{"compound": "kappa-Zr9Mo4B", "method": "r²SCAN", "ε2 at 3 eV excluding the intraband (Drude) term": 20, "ε2 at 5 eV excluding the intraband (Drude) term": 10}
{"compound": "Sc5Ni2", "space_group": "C2/c", "method": "r²SCAN", "ε2 at 0.5 eV excluding the intraband (Drude) term": 50, "ε2 at 0.75 eV excluding the intraband (Drude) term": 30, "ε2 at 1 eV excluding the intraband (Drude) term": 24, "ε2 at 1.25 eV excluding the intraband (Drude) term": 25, "ε2 at 1.5 eV excluding the intraband (Drude) term": 24, "ε2 at 2 eV excluding the intraband (Drude) term": 18}
{"compound": "Y2FeZnC", "space_group": "P4/mmm, no. 123", "method": "r²SCAN", "ε2 at 3 eV excluding the intraband (Drude) term": 11, "ε2 at 5 eV excluding the intraband (Drude) term": 5.1}
{"compound": "LaNiCuSn2", "space_group": "P4/nmm, no. 129", "method": "r²SCAN", "ε2 at 3 eV excluding the intraband (Drude) term": 13, "ε2 at 5 eV excluding the intraband (Drude) term": 8.3}
{"compound": "ScPd8Sb2", "space_group": "C2/m, no. 12", "method": "r²SCAN", "ε2 at 0.5 eV excluding the intraband (Drude) term": 84, "ε2 at 0.75 eV excluding the intraband (Drude) term": 65, "ε2 at 1 eV excluding the intraband (Drude) term": 38, "ε2 at 1.25 eV excluding the intraband (Drude) term": 27, "ε2 at 1.5 eV excluding the intraband (Drude) term": 23, "ε2 at 2 eV excluding the intraband (Drude) term": 19}
{"compound": "CaMg2Ga2", "space_group": "C2/m", "method": "r²SCAN", "ε2 at 0.5 eV excluding the intraband (Drude) term": 24, "ε2 at 0.75 eV excluding the intraband (Drude) term": 20, "ε2 at 1 eV excluding the intraband (Drude) term": 24, "ε2 at 1.25 eV excluding the intraband (Drude) term": 22, "ε2 at 1.5 eV excluding the intraband (Drude) term": 18, "ε2 at 2 eV excluding the intraband (Drude) term": 28}
{"compound": "GdRhPt", "space_group": "Imma, no. 74", "method": "r²SCAN", "ε2 at 0.5 eV excluding the intraband (Drude) term": 53, "ε2 at 0.75 eV excluding the intraband (Drude) term": 36, "ε2 at 1 eV excluding the intraband (Drude) term": 37, "ε2 at 1.25 eV excluding the intraband (Drude) term": 38, "ε2 at 1.5 eV excluding the intraband (Drude) term": 39, "ε2 at 2 eV excluding the intraband (Drude) term": 28}
{"compound": "AcPd2F8", "space_group": "Immm, no. 71", "method": "r²SCAN", "ε2 at 3 eV excluding the intraband (Drude) term": 0.94, "ε2 at 5 eV excluding the intraband (Drude) term": 2.4}
{"compound": "Ba4AsOTe", "space_group": "Cmcm, no. 63", "method": "r²SCAN+rVV10", "ε2 at 3 eV excluding the intraband (Drude) term": 5.6, "ε2 at 5 eV excluding the intraband (Drude) term": 5.4}
{"compound": "pyrochlore Y2Rh2O7", "method": "r²SCAN", "ε2 at 3 eV excluding the intraband (Drude) term": 4.1, "ε2 at 5 eV excluding the intraband (Drude) term": 5.9}
{"compound": "La2ZrPt4Ge3", "space_group": "P-4m2, no. 115", "method": "r²SCAN", "ε2 at 0.5 eV excluding the intraband (Drude) term": 75, "ε2 at 0.75 eV excluding the intraband (Drude) term": 44, "ε2 at 1 eV excluding the intraband (Drude) term": 21, "ε2 at 1.25 eV excluding the intraband (Drude) term": 17, "ε2 at 1.5 eV excluding the intraband (Drude) term": 16, "ε2 at 2 eV excluding the intraband (Drude) term": 13}
{"compound": "Ce3Al", "space_group": "Pm-3m, no. 221", "method": "r²SCAN", "ε2 at 3 eV excluding the intraband (Drude) term": 12, "ε2 at 5 eV excluding the intraband (Drude) term": 7.7}
{"compound": "RhPd2", "space_group": "Immm", "method": "r²SCAN", "ε2 at 3 eV excluding the intraband (Drude) term": 12, "ε2 at 5 eV excluding the intraband (Drude) term": 4.7}
{"compound": "Zr6NiSn2", "space_group": "P-62m, no. 189", "method": "r²SCAN", "ε2 at 3 eV excluding the intraband (Drude) term": 13, "ε2 at 5 eV excluding the intraband (Drude) term": 9.7}
{"compound": "ZrTi2Ni6", "space_group": "P-1", "method": "r²SCAN", "ε2 at 0.5 eV excluding the intraband (Drude) term": 56, "ε2 at 0.75 eV excluding the intraband (Drude) term": 30, "ε2 at 1 eV excluding the intraband (Drude) term": 17, "ε2 at 1.25 eV excluding the intraband (Drude) term": 16, "ε2 at 1.5 eV excluding the intraband (Drude) term": 16, "ε2 at 2 eV excluding the intraband (Drude) term": 19}
{"compound": "Pt6InAs", "space_group": "P4/mmm, no. 123", "method": "r²SCAN", "ε2 at 0.5 eV excluding the intraband (Drude) term": 34, "ε2 at 0.75 eV excluding the intraband (Drude) term": 29, "ε2 at 1 eV excluding the intraband (Drude) term": 25, "ε2 at 1.25 eV excluding the intraband (Drude) term": 31, "ε2 at 1.5 eV excluding the intraband (Drude) term": 49, "ε2 at 2 eV excluding the intraband (Drude) term": 32}
{"compound": "Ca2Ni2Si", "space_group": "Fdd2, no. 43", "method": "r²SCAN", "ε2 at 0.5 eV excluding the intraband (Drude) term": 70, "ε2 at 0.75 eV excluding the intraband (Drude) term": 53, "ε2 at 1 eV excluding the intraband (Drude) term": 29, "ε2 at 1.25 eV excluding the intraband (Drude) term": 21, "ε2 at 1.5 eV excluding the intraband (Drude) term": 18, "ε2 at 2 eV excluding the intraband (Drude) term": 14}
{"compound": "Ni3PdAl4", "space_group": "P4/mmm, no. 123", "method": "r²SCAN", "ε2 at 0.5 eV excluding the intraband (Drude) term": 18, "ε2 at 0.75 eV excluding the intraband (Drude) term": 4.9, "ε2 at 1 eV excluding the intraband (Drude) term": 2.1, "ε2 at 1.25 eV excluding the intraband (Drude) term": 2.5, "ε2 at 1.5 eV excluding the intraband (Drude) term": 3.7, "ε2 at 2 eV excluding the intraband (Drude) term": 4.9}
{"compound": "NiRhGe2", "space_group": "Pmn2_1, no. 31", "method": "r²SCAN", "ε2 at 3 eV excluding the intraband (Drude) term": 16, "ε2 at 5 eV excluding the intraband (Drude) term": 13}
{"compound": "VMnFeRu", "space_group": "F-43m, no. 216", "method": "r²SCAN", "ε2 at 3 eV excluding the intraband (Drude) term": 21, "ε2 at 5 eV excluding the intraband (Drude) term": 9.7}
{"compound": "Ag3F", "space_group": "Pmm2", "method": "r²SCAN", "ε2 at 0.5 eV excluding the intraband (Drude) term": 0.00, "ε2 at 0.75 eV excluding the intraband (Drude) term": 0.02, "ε2 at 1 eV excluding the intraband (Drude) term": 0.56, "ε2 at 1.25 eV excluding the intraband (Drude) term": 1.2, "ε2 at 1.5 eV excluding the intraband (Drude) term": 1.2, "ε2 at 2 eV excluding the intraband (Drude) term": 5.4}
{"compound": "CeCo3B2", "space_group": "P6/mmm, no. 191", "method": "r²SCAN", "ε2 at 3 eV excluding the intraband (Drude) term": 15, "ε2 at 5 eV excluding the intraband (Drude) term": 9.3}
{"compound": "Y3Ir2Sn3", "space_group": "Cmcm, no. 63", "method": "r²SCAN", "ε2 at 0.5 eV excluding the intraband (Drude) term": 50, "ε2 at 0.75 eV excluding the intraband (Drude) term": 32, "ε2 at 1 eV excluding the intraband (Drude) term": 23, "ε2 at 1.25 eV excluding the intraband (Drude) term": 22, "ε2 at 1.5 eV excluding the intraband (Drude) term": 17, "ε2 at 2 eV excluding the intraband (Drude) term": 12}
{"compound": "Pd5SnTe", "space_group": "P4/mmm", "method": "r²SCAN", "ε2 at 0.5 eV excluding the intraband (Drude) term": 48, "ε2 at 0.75 eV excluding the intraband (Drude) term": 45, "ε2 at 1 eV excluding the intraband (Drude) term": 26, "ε2 at 1.25 eV excluding the intraband (Drude) term": 23, "ε2 at 1.5 eV excluding the intraband (Drude) term": 26, "ε2 at 2 eV excluding the intraband (Drude) term": 15}
{"compound": "Ta4Nb4Pd", "space_group": "I4/mmm", "method": "r²SCAN", "ε2 at 0.5 eV excluding the intraband (Drude) term": 116, "ε2 at 0.75 eV excluding the intraband (Drude) term": 72, "ε2 at 1 eV excluding the intraband (Drude) term": 53, "ε2 at 1.25 eV excluding the intraband (Drude) term": 43, "ε2 at 1.5 eV excluding the intraband (Drude) term": 35, "ε2 at 2 eV excluding the intraband (Drude) term": 23}
{"compound": "La2FePtN", "space_group": "P4/mmm", "method": "r²SCAN", "ε2 at 3 eV excluding the intraband (Drude) term": 12, "ε2 at 5 eV excluding the intraband (Drude) term": 8.3}
{"compound": "La3PdO", "space_group": "Pnma, no. 62", "method": "r²SCAN", "ε2 at 3 eV excluding the intraband (Drude) term": 6.4, "ε2 at 5 eV excluding the intraband (Drude) term": 5.9}
{"compound": "CaRuIrP2", "space_group": "I-4m2, no. 119", "method": "r²SCAN", "ε2 at 3 eV excluding the intraband (Drude) term": 12, "ε2 at 5 eV excluding the intraband (Drude) term": 9.8}
{"compound": "Y2Ga4Al3", "space_group": "Cmce, no. 64", "method": "r²SCAN", "ε2 at 3 eV excluding the intraband (Drude) term": 20, "ε2 at 5 eV excluding the intraband (Drude) term": 6.6}
{"compound": "Mg5Rh6Ga", "space_group": "Immm, no. 71", "method": "r²SCAN", "ε2 at 3 eV excluding the intraband (Drude) term": 9.8, "ε2 at 5 eV excluding the intraband (Drude) term": 6.0}
{"compound": "La4IrAu", "space_group": "P21/m", "method": "r²SCAN", "ε2 at 3 eV excluding the intraband (Drude) term": 9.6, "ε2 at 5 eV excluding the intraband (Drude) term": 7.2}
{"compound": "Nb3AsN", "space_group": "Cmcm", "method": "r²SCAN", "ε2 at 0.5 eV excluding the intraband (Drude) term": 108, "ε2 at 0.75 eV excluding the intraband (Drude) term": 56, "ε2 at 1 eV excluding the intraband (Drude) term": 52, "ε2 at 1.25 eV excluding the intraband (Drude) term": 39, "ε2 at 1.5 eV excluding the intraband (Drude) term": 30, "ε2 at 2 eV excluding the intraband (Drude) term": 21}